Computed values

Formula & Case & Theory & Remark & Result \\
\hline
NiSi-on-NiSi(111) ALD (thermal, Ni/Si-terminated starting surface, CpNiNO → Si₂H₆) & doses: 10 Pa for 2 s then 100 Pa for 10 s, with 5 s purges & a mean-field microkinetic model on r²SCAN+rVV10//rev-vdW-DF2 (worse than guessing on published processes) & this model missed its lab check; the model has no sink for the precursor's carbon, so any that stays limits growth; saturation is unsure, as dense layers rebuild the surface; no growth of NiSi, with solid SiC favoured; that may be false, as this functional puts deposition too far uphill; not yet steady & net Ni loading per cycle at T = 400 °C 0.00 atoms/nm²; net Si loading per cycle at T = 400 °C 0.00 atoms/nm² \\
thermal ALD cycle for NiSi₂ on the Si-terminated (111) face of NiSi₂ (first half-cycle Ni(Me-amd)2, second half-cycle SiH₂I₂) & doses: 10 Pa for 2 s then 100 Pa for 10 s, with 5 s purges, Me-amd: N,N'-dimethylacetamidinate & a mean-field microkinetic model on rev-vdW-DF2 (worse than guessing on published processes) & this model missed its lab check; growth from the precursor alone may be false; the precursor already loosens a ligand as it lands; the model has no sink for the precursor's carbon, so any that stays limits growth; saturation is unsure, as dense layers rebuild the surface; unlimited, CVD-like growth from an endless supply of gas, off the film's composition, with solid C favoured; the amount may depend on the film's assumed reach & net Ni loading per cycle at T = 400 °C 7.4 atoms/nm²; net Si loading per cycle at T = 400 °C 3.3 atoms/nm² \\
thermal ALD of Ni2Si on Ni-terminated δ-Ni2Si(100) (axes b < a < c) from Ni(iPr-amd)2, then Si2H6 & doses: 10 Pa for 2 s then 100 Pa for 10 s, with 5 s purges, iPr-amd: N,N'-diisopropylacetamidinate & a mean-field microkinetic model on rev-vdW-DF2 (worse than guessing on published processes) & this model missed its lab check; growth from the precursor alone may be false; the model has no sink for the precursor's carbon, so any that stays limits growth; saturation is unsure, as dense layers rebuild the surface; unlimited, CVD-like growth from an endless supply of gas, off the film's composition, with solid C favoured; the amount may depend on the film's assumed reach & net Ni loading per cycle at T = 300 °C 100 atoms/nm²; net Si loading per cycle at T = 300 °C 210 atoms/nm² \\